Simulation summary

Task: estimate the DFT (LDA) result for hexagonal-diamond Ge (11-20) (P6_3/mmc) (12.0 Å film, hydrogen-capped) (remark: doubtful: it includes the strain energy of another functional's geometry).
Answer: excess energy per unit surface area vs. the bulk and free H2 molecules 0.193 J m⁻²

Task: estimate the SevenNet-l3i5 (machine-learned potential) result for zinc-blende Si0.5Ge0.5 (110) (13.9 Å film, hydrogen-capped).
Answer: excess energy per unit surface area vs. the bulk and free H2 molecules 0.281 J m⁻²

Task: estimate the DFT (LDA) result for ordered Ge0.25Si0.75 (100) (Fmm2) (7.8 Å film, hydrogen-capped).
Answer: excess energy per unit surface area vs. the bulk and free H2 molecules 0.064 J m⁻²

Q: What does DFT-PBE give for Sn3GeSi2 (010) (Imm2) (6.5 Å film, hydrogen-capped)?
A: The excess energy per unit surface area vs. the bulk and free H2 molecules is 0.328 J m⁻².

Q: What does DFT-PBEsol give for a (0001)-oriented surface of hexagonal diamond (C) (10.4 Å film, hydrogen-capped)?
A: The excess energy per unit surface area vs. the bulk and free H2 molecules is -0.979 J m⁻².

Q: What does PET-OMat-S (machine-learned potential) give for ordered Ge0.75Si0.25 (11-20) (P3m1) (5.9 Å film, hydrogen-capped)?
A: The excess energy per unit surface area vs. the bulk and free H2 molecules is 0.200 J m⁻².

Task: estimate the PET-MAD-S 1.6+D3(BJ) (machine-learned potential) result for 3C-SiC (110) (F-43m) (7.7 Å film, hydrogen-capped).
Answer: excess energy per unit surface area vs. the bulk and free H2 molecules 0.269 J m⁻²

Q: What does PBE+D3(BJ) give for ordered Ge0.75Sn0.25 (10-10) (P-3m1) (10.8 Å film, hydrogen-capped) (remark: doubtful: it includes the strain energy of another functional's geometry)?
A: The excess energy per unit surface area vs. the bulk and free H2 molecules is 0.485 J m⁻².

Task: estimate the PET-MAD-S 1.6 (machine-learned potential) result for the (10-10) surface of SnGe (P-3m1) (11.3 Å film, hydrogen-capped).
Answer: excess energy per unit surface area vs. the bulk and free H2 molecules 0.285 J m⁻²

Task: estimate the DFT-PBE result for Si (110) (Ia-3) (7.1 Å film, hydrogen-capped).
Answer: excess energy per unit surface area vs. the bulk and free H2 molecules 0.089 J m⁻²

Q: What does MACE-MPA-0 (machine-learned potential) give for ordered Sn0.5Ge0.25Si0.25 (001) (C2/m) (7.5 Å film, hydrogen-capped)?
A: The excess energy per unit surface area vs. the bulk and free H2 molecules is 0.677 J m⁻².

Q: What does DFT-PBEsol give for the (010) surface of SnSi2Ge3 (Imm2) (6.1 Å film, hydrogen-capped)?
A: The excess energy per unit surface area vs. the bulk and free H2 molecules is 0.247 J m⁻².

Task: estimate the DFT-PBEsol result for ordered Sn0.25Si0.75 (100) (Pmn2_1) (6.0 Å film, hydrogen-capped).
Answer: excess energy per unit surface area vs. the bulk and free H2 molecules 0.207 J m⁻²

Q: What does DFT-PBE give for Ge2Si (001) (Cmcm) (9.9 Å film, hydrogen-capped)?
A: The excess energy per unit surface area vs. the bulk and free H2 molecules is 0.232 J m⁻².

Task: estimate the WC result for Sn2SiGe3 (11-20) (P3m1) (6.4 Å film, hydrogen-capped) (remark: doubtful: it includes the strain energy of another functional's geometry).
Answer: excess energy per unit surface area vs. the bulk and free H2 molecules 0.207 J m⁻²